Computed values

* Zr2Co2Sn (Cmmm): DFT-r2SCAN C11 175 GPa, C12 81.8 GPa, C13 98.3 GPa, C22 243 GPa, C23 67.8 GPa, C33 185 GPa